Computed values

ZnAl₂SnP₄ (space group No. 121) was studied in r²SCAN, where its lattice thermal conductivity in its best direction at 300 K by the Boltzmann equation in r2SCAN equals 37.25 W/(m K).

Within r2SCAN+rVV10, MgCd₂S₃ (space group No. 36) is found to have a lattice thermal conductivity in its best direction at 300 K by the Boltzmann equation in r2SCAN of 6.94 W/(m K) and a rise in the lattice thermal conductivity in r2SCAN with dispersion forces at 300 K with one isotope of each element of 2.26 %.

Within r²SCAN, Ag2GaAlTe4 (space group I-4) is found to have a lattice thermal conductivity in its best direction at 300 K by the Boltzmann equation in r2SCAN of 1.67 W/(m K).

Within r²SCAN, Li₄TiS₄ (space group No. 121) is found to have a lattice thermal conductivity in its best direction at 300 K by the Boltzmann equation in r2SCAN of 4.12 W/(m K).

Sr₂PBr (space group No. 166) was studied in r2SCAN+rVV10, where its lattice thermal conductivity in its best direction at 300 K by the Boltzmann equation in r2SCAN equals 2.88 W/(m K).

MgCd₂Se₃ (space group No. 36) (temperature: 300) was studied in r2SCAN+rVV10, where its lattice thermal conductivity in its best direction at 300 K by the Boltzmann equation in r2SCAN equals 4.16 W/(m K), its mean lattice thermal conductivity with one isotope of each element at 300 K by the Boltzmann equation in r2SCAN equals 3.80 W/(m K), its share of the heat-carrying phonons' scattering that is by four-phonon collisions at 300 K by the Boltzmann equation in r2SCAN equals 22.2 %, its free path beyond which half of the heat is carried at 300 K by the Boltzmann equation in r2SCAN equals 126.7 nm, its lattice thermal conductivity along a at 300 K by the Boltzmann equation in r2SCAN equals 3.57 W/(m K) and its lattice thermal conductivity along b at 300 K by the Boltzmann equation in r2SCAN equals 3.51 W/(m K).

strontium indate (SrIn₂O₄) (space group No. 227) was studied in r²SCAN, where its lattice thermal conductivity in its best direction at 300 K by the Boltzmann equation in r2SCAN equals 9.71 W/(m K).

Within r²SCAN, SrTa₄O₁₀ (space group No. 1) is found to have a lattice thermal conductivity in its best direction at 300 K by the Boltzmann equation in r2SCAN of 5.99 W/(m K).

CaP (space group P-62m) was studied in r²SCAN, where its lattice thermal conductivity in its best direction at 300 K by the Boltzmann equation in r2SCAN equals 8.98 W/(m K) and its share of the lattice thermal conductivity in r2SCAN at 300 K that is left in grains of 50 nm equals 59.3 %.

Within r²SCAN, AgHg₂GaS₄ (space group No. 121) is found to have a lattice thermal conductivity in its best direction at 300 K by the Boltzmann equation in r2SCAN of 0.42 W/(m K) and a rise in the lattice thermal conductivity in r2SCAN at 300 K with one isotope of each element of 0.61 %.

MgHgSn₂As₄ (space group No. 82) was studied in r2SCAN+rVV10, where its lattice thermal conductivity in its best direction at 300 K by the Boltzmann equation in r2SCAN equals 2.50 W/(m K).

Within r²SCAN, magnesium pyrosulfate (MgS₂O₇) (space group No. 2) is found to have a lattice thermal conductivity in its best direction at 300 K by the Boltzmann equation in r2SCAN of 2.42 W/(m K).

Ge₃P₄ (space group No. 215) was studied in r²SCAN, where its lattice thermal conductivity in its best direction at 300 K by the Boltzmann equation in r2SCAN equals 24.62 W/(m K).

Within r²SCAN, hafnon (hafnium silicate) is found to have a lattice thermal conductivity in its best direction at 300 K by the Boltzmann equation in r2SCAN of 22.16 W/(m K).

Within r2SCAN+rVV10, MgBe₂Te₃ (space group No. 9) is found to have a lattice thermal conductivity in its best direction at 300 K by the Boltzmann equation in r2SCAN of 16.03 W/(m K) and a rise in the lattice thermal conductivity in r2SCAN with dispersion forces at 300 K with one isotope of each element of 13.7 %.

ilmenite sodium niobate was studied in r²SCAN, where its lattice thermal conductivity in its best direction at 300 K by the Boltzmann equation in r2SCAN equals 6.12 W/(m K).

BaLaCuS₃ (space group No. 62) (temperature: 300) was studied in r²SCAN, where its lattice thermal conductivity in its best direction at 300 K by the Boltzmann equation in r2SCAN equals 2.25 W/(m K), its mean lattice thermal conductivity with one isotope of each element at 300 K by the Boltzmann equation in r2SCAN equals 1.92 W/(m K), its share of the heat-carrying phonons' scattering that is by four-phonon collisions at 300 K by the Boltzmann equation in r2SCAN equals 5.7 %, its free path beyond which half of the heat is carried at 300 K by the Boltzmann equation in r2SCAN equals 26.5 nm, its lattice thermal conductivity along a at 300 K by the Boltzmann equation in r2SCAN equals 1.78 W/(m K) and its lattice thermal conductivity along b at 300 K by the Boltzmann equation in r2SCAN equals 2.25 W/(m K).

Within r2SCAN+rVV10, Sr₃Se₂S (space group No. 9) is found to have a lattice thermal conductivity in its best direction at 300 K by the Boltzmann equation in r2SCAN of 2.55 W/(m K).

Within r²SCAN, Pr2MgGeO6 (space group P21/c) (temperature: 300, grain: 20) is found to have a lattice thermal conductivity in its best direction at 300 K by the Boltzmann equation in r2SCAN of 6.66 W/(m K), a mean lattice thermal conductivity with one isotope of each element at 300 K by the Boltzmann equation in r2SCAN of 5.68 W/(m K), a share of the heat-carrying phonons' scattering that is by four-phonon collisions at 300 K by the Boltzmann equation in r2SCAN of 6.0 %, a free path beyond which half of the heat is carried at 300 K by the Boltzmann equation in r2SCAN of 75.9 nm, a lattice thermal conductivity along a at 300 K by the Boltzmann equation in r2SCAN of 6.63 W/(m K) and a lattice thermal conductivity along b at 300 K by the Boltzmann equation in r2SCAN of 4.96 W/(m K).

Sc3AsTe3 (space group P21/m) (temperature: 300) was studied in r²SCAN (remark: without scattering by electrons), where its lattice thermal conductivity in its best direction at 300 K by the Boltzmann equation in r2SCAN equals 5.10 W/(m K), its mean lattice thermal conductivity with one isotope of each element at 300 K by the Boltzmann equation in r2SCAN equals 3.48 W/(m K), its lattice thermal conductivity along a at 300 K by the Boltzmann equation in r2SCAN equals 2.92 W/(m K), its lattice thermal conductivity along b at 300 K by the Boltzmann equation in r2SCAN equals 5.10 W/(m K) and its lattice thermal conductivity along c at 300 K by the Boltzmann equation in r2SCAN equals 2.09 W/(m K).

β-lithium metatitanate (space group No. 15) was studied in r²SCAN, where its lattice thermal conductivity in its best direction at 300 K by the Boltzmann equation in r2SCAN equals 3.53 W/(m K).

HgCd2S3 (space group Cc) was studied in r²SCAN, where its lattice thermal conductivity in its best direction at 300 K by the Boltzmann equation in r2SCAN equals 1.31 W/(m K).

Within r²SCAN, ordered GaSb₀.₁₂₅As₀.₈₇₅ (space group No. 216) is found to have a lattice thermal conductivity in its best direction at 300 K by the Boltzmann equation in r2SCAN of 27.86 W/(m K).

Within r²SCAN, Na₂ZnGeO₄ (space group No. 7) is found to have a lattice thermal conductivity in its best direction at 300 K by the Boltzmann equation in r2SCAN of 7.67 W/(m K).